Computed values

orthorhombic Zr2CuSi4(001) slab in Cmcm, no. 63, d_slab = 5.5 Å by EV93 => density of states within about 0.2 eV of the Fermi level 0.557 states/eV per atom